Simulation summary

compound, symmetry, case, method, remark, result
Co2ZrSi2, I4/mmm, "Zn substituting for Zr, 1 in 5", DFT-PBEsol, -, mean density of states in a window of roughly ±0.4 eV centred on EF 0.540 states/eV per atom
TiNbMo₂, P4/mmm, "Ag(Mo), 1 out of 16", DFT-r2SCAN, -, mean density of states in a window of roughly ±0.4 eV centred on EF 1.041 states/eV per atom
(101̄0)-oriented BaLa₂Se₃ surface, P3̄m1, 3.8 Å thick, DFT-HSE06, doubtful: it includes the strain energy of another functional's geometry, surface formation energy 0.96 J m⁻²
Fe₃Ga₂SiGe₃, Cmcm, -, DFT-r2SCAN, doubtful, formation energy referenced to the Cmcm phases of Fe₃Ga₂Si₄ and Fe₃Ga₂Ge₄ 33.51 meV per atom
(112̄0)-oriented KTiS₂ surface, R3m, 5.3 Å thick, r²SCAN+D3(BJ), -, surface formation energy 0.55 J m⁻²
WZnAl₂, I4̄m2, -, DFT-PBEsol, -, mean density of states in a window of roughly ±0.4 eV centred on EF 0.175 states/eV per atom
Cu₄PbGeS₄Se₂, Cm, -, PET-OMat-S (machine-learned potential), -, Hill-averaged shear modulus GH 21.88 GPa; VRH Young's modulus 58.61 GPa; maximum zone-centre vibrational frequency of the computational cell 317.3 cm^-1; formation energy referenced to the Imm2 phases of Cu₂GeS₂Se and Cu₂PbS₂Se 11.24 meV per atom; Poisson's ratio (Voigt–Reuss–Hill average) 0.339; longitudinal wave velocity of the polycrystalline aggregate 4.096 km/s
(100)-oriented ScPd₇As₂ surface, I4/mmm, 4.0 Å thick, r²SCAN+D3(BJ), doubtful: it includes the strain energy of another functional's geometry, surface formation energy 1.68 J m⁻²